First-principles data

When MnSmCsSe₃ (space group Cmcm) is calculated with r2SCAN+rVV10 and HSE06, the static dielectric constant is 10.